Calculated properties

Within ωB97M-V//r²SCAN+rVV10, the reaction O-H* + Ru(EtCp)2 → O-Ru(EtCp)* + EtCpH (Ru(EtCp)2 = bis(ethylcyclopentadienyl)ruthenium) at a full inhibitor layer of (dimethylamino)trimethylsilane (bound by SiMe3(NMe2) + H* → SiC3H9* + C2H7N; 2.7 per nm²), less one molecule per cell, on amorphous Al2O3 with 7.2 OH per nm² (1.11 nm² cell) (remark: not checked against measurements; an unconfirmed saddle; one patch of a glass that a learned potential made; the slab has a lower form) is found to have a ΔETS (vs. separated reactants) of 2.16 eV, a ΔE‡ (from the adsorbed state) of 3.23 eV and a change in transition-state energy due to the inhibitor (inhibited − uninhibited, most favorable site on each) of 1.13 eV.

Within optB88-vdW//r²SCAN+rVV10, the reaction O-H* + HfCp(NMe2)3 → O-Hf(C5H5)(NMe2)2* + HNMe2 (HfCp(NMe2)3 = (cyclopentadienyl)tris(dimethylamido)hafnium) at a full inhibitor layer of bis(dimethylamino)dimethylsilane (bound by SiMe2(NMe2)2 + H* → SiC4H12N* + C2H7N; 2.1 per nm²) on amorphous SiO2 with 4.1 OH per nm² (1.45 nm² cell) (remark: not checked against measurements; an unconfirmed saddle; one patch of a glass that a learned potential made; the slab has a lower form) is found to have a ΔETS (vs. separated reactants) of -0.50 eV, a ΔE‡ (from the adsorbed state) of 0.62 eV and a change in transition-state energy due to the inhibitor (inhibited − uninhibited, most favorable site on each) of 1.40 eV.